Within B2GP-PLYP-D3(BJ)//ωB97X-D3(BJ), the gas-phase dissociative electron attachment e⁻ + SnH3(OMe) → SnH2(OMe) + H⁻ (remark: not checked against measurements) is found to have a 0 K thermochemical threshold energy of 2.55 eV.

Within PBE0-D3(BJ)//ωB97X-D3(BJ), the dipolar dissociation (DD) channel e⁻ + TiCl(NH2)2 → [NH2]⁻ + [TiCl(NH2)]⁺ + e⁻ (gas phase) (remark: not checked against measurements) is found to have a 0 K thermochemical threshold energy of 10.55 eV.

the dipolar dissociation (DD) channel e⁻ + Be(OH)2 → [OH]⁻ + [Be(OH)]⁺ + e⁻ (gas phase) was studied in CCSD(T)//ωB97X-D3(BJ) (remark: not checked against measurements), where its 0 K thermochemical threshold energy equals 12.40 eV.

the gas-phase electron-impact dissociative ionization e + GeCl3I → GeCl2I⁺ + Cl + 2e was studied in r²SCAN-D4//ωB97X-D3(BJ) (remark: not checked against measurements), where its 0 K thermochemical threshold energy equals 11.80 eV.

the gas-phase dissociative ionization e⁻ + Si(nPr)Cl → SiCl⁺ + nPr + 2 e⁻ was studied in B2GP-PLYP-D3(BJ)//ωB97X-D3(BJ) (remark: not checked against measurements), where its 0 K thermochemical threshold energy equals 10.18 eV.

dissociative attachment (e + Pt(PF3) → PF3⁻ + Pt, gas phase) was studied in CCSD(T)//ωB97X-D3(BJ) (remark: not checked against measurements; includes a large, rough spin-orbit shift; a ground state's spin is unsure), where its 0 K thermochemical threshold energy equals 3.46 eV.

the gas-phase electron-impact dissociative ionization e + SnH2Br2 → SnH2Br⁺ + Br + 2e was studied in PBE0-D3(BJ)//ωB97X-D3(BJ) (remark: not checked against measurements), where its 0 K thermochemical threshold energy equals 11.03 eV.

Within ωB97M-V//ωB97X-D3(BJ), dissociative ionization of gaseous B(CF3)2 by electron impact to give B(CF3) + CF3⁺ + 2 e⁻ (remark: not checked against measurements) is found to have a 0 K thermochemical threshold energy of 12.15 eV.

the dissociative (e,2e) ionization of gas-phase W(NH2) to W⁺ and neutral NH2 was studied in B2GP-PLYP-D3(BJ)//ωB97X-D3(BJ) (remark: not checked against measurements; a ground state's spin is unsure), where its 0 K thermochemical threshold energy equals 11.49 eV.

dissociative electron attachment to gas-phase MoF6 yielding F⁻ and MoF5 was studied in CCSD(T)//ωB97X-D3(BJ) (remark: not checked against measurements; some of this molecule's thresholds have a large triples correction), where its 0 K thermochemical threshold energy equals 0.36 eV.

Within r²SCAN-D4//ωB97X-D3(BJ), dissociative electron capture by gaseous SiCl(NCO) to form the SiCl⁻ anion and neutral NCO (remark: not checked against measurements) is found to have a 0 K thermochemical threshold energy of 3.25 eV.

the gas-phase dissociative ionization e⁻ + Mo(MeCp)(CO)(NO) → Mo(CO)(NO) + MeCp⁺ + 2 e⁻ was studied in B2GP-PLYP-D3(BJ)//ωB97X-D3(BJ) (remark: not checked against measurements; the double hybrid and the other functionals disagree; a ground state's spin is unsure; spin-contaminated), where its 0 K thermochemical threshold energy equals 13.53 eV.

the gas-phase dissociative electron attachment e⁻ + GeMe4 → GeMe3⁻ + CH3 was studied in r²SCAN-D4//ωB97X-D3(BJ) (remark: not checked against measurements), where its 0 K thermochemical threshold energy equals 2.04 eV.

Within r²SCAN-D4//ωB97X-D3(BJ), the gas-phase ion-pair formation e⁻ + WOCl4(AsH3) → WCl4(AsH3)⁺ + O⁻ + e⁻ (remark: not checked against measurements) is found to have a 0 K thermochemical threshold energy of 12.15 eV.

Within ωB97M-V//ωB97X-D3(BJ), the gas-phase dissociative electron attachment e⁻ + AlMe2(SH) → AlMe2⁻ + SH (remark: not checked against measurements) is found to have a 0 K thermochemical threshold energy of 3.35 eV.

the gas-phase ion-pair formation e⁻ + Zr(OMe)3(SMe) → Zr(OMe)2(SMe)⁺ + OCH3⁻ + e⁻ was studied in PBE0-D3(BJ)//ωB97X-D3(BJ) (remark: not checked against measurements), where its 0 K thermochemical threshold energy equals 9.34 eV.